DFT results

| Crystal | Symmetry | Method | Result |
|---|---|---|---|
| tetragonal La$_2$Pd$_9$Ag | P4/mmm, #123 | r²SCAN | resistivity times mean free path along worst axis 22.5 ×10⁻¹⁶ Ω m² |
| monoclinic MgPdAu$_4$ | C2/m, #12 | r²SCAN | resistivity times mean free path along worst axis 12.3 ×10⁻¹⁶ Ω m² |
| hexagonal La$_{16}$Al$_{13}$ | P$\bar{6}$2m, #189 | r²SCAN | resistivity times mean free path along worst axis 61.5 ×10⁻¹⁶ Ω m²; spin polarisation of current 1 % |
| rhombohedral LaMg$_2$Pt$_4$Al | R$\bar{3}$m, #166 | r²SCAN | resistivity times mean free path along worst axis 23.1 ×10⁻¹⁶ Ω m² |
| Ra2YCr3O8 | P4/mmm | r2SCAN+U | resistivity times mean free path along worst axis 732 ×10⁻¹⁶ Ω m²; spin polarisation of current 43 % |
| tetragonal VH$_2$ | I4/mmm, #139 | r²SCAN | resistivity times mean free path along worst axis 13.7 ×10⁻¹⁶ Ω m² |
| tetragonal MgPd$_2$Zn$_2$ | P4/mbm, #127 | r²SCAN | resistivity times mean free path along worst axis 11.8 ×10⁻¹⁶ Ω m² |
| monoclinic Ti$_3$InN | C2/m, #12 | r²SCAN | resistivity times mean free path along worst axis 27.7 ×10⁻¹⁶ Ω m² |